Na2LiRhCl6 [R3], neutral Rh self-interstitial (Rh_i), pure-element reservoirs, 30-atom supercell by PBEsol → E_form 3.08 eV
NaHgSe [C2/m] by PET-OMat-S (machine-learned potential) → average volume per atom 31.3 Å³/atom